Calculated properties

Q: What does MACE-MPA-0 (machine-learned potential) give for Bi$_2$AlRuO$_6$ (space group R3) ((1+1) SL)?
A: The elastic Debye temperature is 311.1 K.

Q: What does PET-OMat-S (machine-learned potential) give for ordered PdSi$_{0.5}$Ge$_{0.5}$ (space group Pmc2$_1$) ((1+1) SL)?
A: The elastic Debye temperature is 313.1 K.

Q: What does PET-OMat-S (machine-learned potential) give for NbMoCr2Al2C2 (space group P3m1) (1 + 1 superlattice)?
A: The elastic Debye temperature is 591.2 K.

Q: What does PET-MAD-S 1.6+D3(BJ) (machine-learned potential) give for In$_3$Ga$_3$P$_2$As$_2$Sb$_2$ (space group Pmn2$_1$) ((2+2) SL)?
A: The elastic Debye temperature is 268.9 K.

Q: What does MACE-MPA-0 (machine-learned potential) give for PdCo$_4$ (space group C2/m)?
A: The elastic Debye temperature is 456.0 K.

Task: estimate the GGA-PBE result for AgNi$_2$In (space group P4/mmm).
Answer: elastic Debye temperature 316.9 K

Q: What does MACE-MPA-0 (machine-learned potential) give for Al$_3$PSbAs (space group Pmm2) ((1+1) SL)?
A: The elastic Debye temperature is 358.8 K.

Task: estimate the MACE-MPA-0 (machine-learned potential) result for Bi2FeRuO6 (space group R3) (1 + 1 superlattice).
Answer: elastic Debye temperature 296.6 K

Task: estimate the PET-MAD-S 1.6 (machine-learned potential) result for ordered Zr$_{0.5}$Ti$_{0.5}$Si$_{0.5}$Ge$_{0.5}$ (space group Pm).
Answer: elastic Debye temperature 473.2 K

Task: estimate the PET-MAD-S 1.6 (machine-learned potential) result for ordered AlSb$_{0.5}$As$_{0.5}$ (space group Pmn2$_1$) ((2+2) SL).
Answer: elastic Debye temperature 323.1 K

Task: estimate the SevenNet-l3i5 (machine-learned potential) result for hafnium germanate (space group Cmmm).
Answer: elastic Debye temperature 551.3 K

Task: estimate the PET-OMat-S (machine-learned potential) result for ordered Ga$_{0.75}$Al$_{0.25}$P$_{0.5}$Sb$_{0.5}$ (space group Cm).
Answer: elastic Debye temperature 318.3 K

Q: What does PET-MAD-S 1.6 (machine-learned potential) give for ordered ZrTaSi$_{1.5}$Ge$_{0.5}$ (space group Pm)?
A: The elastic Debye temperature is 376.1 K.

Task: estimate the r2SCAN meta-GGA result for CuAu-ordered GaSb$_{0.5}$As$_{0.5}$ (space group P-4m2) ((1+1) SL).
Answer: elastic Debye temperature 302.4 K

Task: estimate the PET-OMat-S (machine-learned potential) result for AlGaPSb (space group Pm) (1 + 1 superlattice).
Answer: elastic Debye temperature 316.9 K

Task: estimate the SevenNet-0 (machine-learned potential) result for ordered InP$_{0.5}$Sb$_{0.5}$ (space group R3m).
Answer: elastic Debye temperature 162.5 K

Q: What does GGA-PBEsol give for ordered AlAs$_{0.5}$P$_{0.5}$ (space group P3m1) ((3+3) SL)?
A: The elastic Debye temperature is 442.6 K.

Q: What does SevenNet-0 (machine-learned potential) give for Cs2AgAuO2 (space group C2/m) (1 + 1 superlattice)?
A: The elastic Debye temperature is 102.3 K.

Task: estimate the PET-OMat-S (machine-learned potential) result for Ga4PAsBiSb (space group Cm) (1 + 1 superlattice).
Answer: elastic Debye temperature 250.5 K

Q: What does SevenNet-0+D3(BJ) (machine-learned potential) give for ordered Al$_{0.25}$In$_{0.25}$Ga$_{0.5}$Sb$_{0.25}$As$_{0.75}$ (space group R3m) ((1+1) SL)?
A: The elastic Debye temperature is 215.7 K.

Q: What does PET-OMAD-S (machine-learned potential) give for TiVMo (space group Imma)?
A: The elastic Debye temperature is 351.6 K.

Task: estimate the MACE-MPA-0 (machine-learned potential) result for TaNbCN (space group P3m1) ((2+2) SL).
Answer: elastic Debye temperature 479.0 K

Q: What does PET-OMat-S (machine-learned potential) give for PtRuNi$_2$Ge$_4$ (space group Pm)?
A: The elastic Debye temperature is 298.9 K.